DFT results

β-Si3N4 (P63/m), Ca on Si's site | DD-RSH-CAM (remark: this charge state isn't settled) | nearest-neighbour distance d_NN of Ca (neighbour: N), charge -1 2.20 angstrom | Δr(Ca) from the lattice site, q = -1 2.07 angstrom | nearest-neighbour distance d_NN of Ca (neighbour: N), charge -2 2.11 angstrom | Δr(Ca) from the lattice site, q = -2 0.18 angstrom